CdInGaSe4 (#82), (110) biaxial strain, ε = -4.5% | PET-OMat-S (machine-learned potential) | energy relative to the unstrained cell 24.92 meV/atom | mean in-plane stress, positive in tension -3.250 GPa
Pb2SeTe (R-3m), +1% biaxial strain in the (0001) plane | PET-OMat-S (machine-learned potential) | energy relative to the unstrained cell 0.971 meV/atom | mean in-plane stress, positive in tension 0.499 GPa
GaAlNP (#156), +3% axial strain along [0001] at fixed cross-section | PBEsol | energy relative to the unstrained cell 10.23 meV/atom | uniaxial stress, positive in tension 7.201 GPa
Hf3TiN4 (Pmm2), -0.75% uniaxial strain along [001] | PBE | energy relative to the unstrained cell 0.953 meV/atom | uniaxial stress, positive in tension -3.493 GPa